First-principles data

When LiAlSi (F-43m) is calculated with DFT (r2SCAN), the magnetic moment is 0.00 μB/atom. We ran DFT (r2SCAN) on Ba2Pt (R-3m) and found that its ρ_calc is 5.65 g/cm³, its energy relative to the most stable decomposition products is -37 meV/atom, its cohesive energy (E_coh) is 3.97 eV atom⁻¹ and its DOS at the Fermi level is 0.46 per eV per atom. When MgO4Pt3 (C2/m) is calculated with DFT (r2SCAN), the average volume per atom is 11.8 Å3/atom. When CCa2NO5Re (Pm) is calculated with r²SCAN+rVV10, the heat of formation is -1.91 eV atom⁻¹.